[HSEsol] MnPt8 [I4/mmm]: calculated band gap E_g = 0.00 eV
[GGA-PBEsol] TiAuGa [F-43m]: calculated band gap E_g = 0.65 eV
[HSE] Sn8S3SeTe4 [R-3m], using the Pb8S3SeTe4 cell parameters: calculated band gap E_g = 0.25 eV
[HSE] Zn3In [P63/mmc]: calculated band gap E_g = 0.00 eV
[OFR2] copper(II) sulphide [P63mc], +2.4% biaxial (0001) strain at constant perpendicular cell length: calculated band gap E_g = 0.00 eV
[HSE] MgPd3Co2 [P-3m1]: calculated band gap E_g = 0.00 eV
[rev-vdW-DF2] Zr3Sb [Pm-3m], using the Ti3Sb cell parameters: calculated band gap E_g = 0.00 eV
[HSE] PtZnGe4N4 [P42/mcm]: calculated band gap E_g = 2.61 eV